With vdW-DF3-opt1, we obtain for the (10-11) Ni6W7 surface (R-3m, No. 166) (4.1 Å slab) a workfunction of 4.83 eV.

With HSE12s, we obtain for the (0 0 1) Al2PtBa surface (Cmcm, No. 63) (14.6 Å slab) a workfunction of 3.34 eV.

Calculations on a (100)-cut slab of SnAg4Pd (~9 Å thick, indexed on the ordered crystal's axes, outermost Ag replaced by Ni) with r2SCAN yield a workfunction of 4.70 eV.

With PBEsol, we obtain for the (1 1 0) Cu3Au2 surface (I4/mmm, No. 139) (8.6 Å slab) a workfunction of 5.04 eV.

With r2SCAN, we obtain for a (111) film of K2TcCl6 (about 11 Å thick) a workfunction of 5.44 eV.

Calculations on a (0001) film of V2Ru (about 13 Å thick ({111} on the underlying cubic axes), with Cr for the outermost V) with HSE06 yield a workfunction of 4.45 eV.

With r2SCAN, we obtain for the (1 0 1) AlPd2Zr3 surface (P4/mmm, No. 123) (11.7 Å slab) a workfunction of 3.82 eV.

Calculations on the (110) surface of NbMo (Pm-3m) (11.3 Å film) with r2SCAN yield a workfunction of 4.48 eV.

With LDA, we obtain for a 2D sheet of titanous chloride (TiCl3) (C2/c, No. 15) (number of layers: 2) (remark: doubtful) a workfunction of 5.16 eV.

Calculations on the (001) surface of LiO2 (Pa-3) (7.2 Å film) with r²SCAN+D4 yield a workfunction of 5.70 eV.

With PBEsol, we obtain for a (1 1 0) slab of cobalt metal (Co) (Fm-3m, No. 225) (8.6 Å slab) a workfunction of 4.55 eV. In experiments on Co (fcc, Fm-3m), the work function is 5 eV.

Calculations on the (1 0 0) AgPt8 surface (I4/mmm, No. 139) (10.1 Å slab) with r2SCAN yield a workfunction of 5.57 eV.

With HSE06, we obtain for an indium dopant on a germanium site in a sheet of SnGeTe3 (site fraction 1/6) a workfunction of 5.03 eV.

With r²SCAN+SOC, we obtain for the (1 0 0) Nb2S surface (C2/m, No. 12) (6.8 Å slab) a workfunction of 3.88 eV.

With PBEsol, we obtain for a neutral Se vacancy in a sheet of Nb3Se2 (45-atom cell) a workfunction of 4.00 eV.

Calculations on a (1 0 0) slab of caesium silver bismuth chloride (Cs2AgBiCl6) (I4/m, No. 87) (3.8 Å slab) with PBEsol yield a workfunction of 5.25 eV.

Calculations on the (1 0 0) Cu2CeSi2 surface (I4/mmm, No. 139) (8.1 Å slab) with r2SCAN yield a workfunction of 3.91 eV.

Calculations on the (10-10) surface of MgFe2 (P63/mmc) (12.4 Å film) with MGGAC yield a workfunction of 3.85 eV.

Calculations on the (10-10) surface of Nb2CuAl3 (P63/mmc) (8.8 Å film) with r2SCAN yield a workfunction of 4.22 eV.

Calculations on the (1 1 0) Ga2MoTi3 surface (P4/mmm, No. 123) (6.8 Å slab) with r²SCAN+SOC yield a workfunction of 4.52 eV.

Calculations on the (1 0 0) AlCuFe surface (P4/nmm, No. 129) (4.4 Å slab) with HSE06 yield a workfunction of 3.92 eV.

Calculations on the (10-10) Al2GaNi4Y surface (R-3m, No. 166) (4.6 Å slab) with HSE06 yield a workfunction of 3.95 eV.

With r²SCAN+D3(BJ), we obtain for the (001) surface of Cu2InSn (Pmmn) (14.3 Å film) a workfunction of 3.97 eV.

Calculations on the (1 0 1) Ni8Sb surface (I4/mmm, No. 139) (12.9 Å slab) with HSE06 (remark: doubtful) yield a workfunction of 4.22 eV.